| Compound | Space group | Functional | Formation energy [eV/atom] |
|---|---|---|---|
| Sb2OSSe | C2/m | r2SCAN+D3(BJ) | -0.72 |
| AlBa2PSi | P2_1/m, no. 11 | r2SCAN+D3(BJ) | -0.76 |